First-principles data

a Si dangling bond (backed by three O) near the interface of SiO2 on Si(001) (model 4) (3.3 Å into the amorphous SiO2 from interface 1, Fermi level at the VBM of Si, against H2 molecules) was studied in HISS (remark: one site in one model; its depth differs with its charge; not checked against measurements), where its ΔE<sub>f</sub> (q = +1) from the H-terminated site equals 1.08 eV.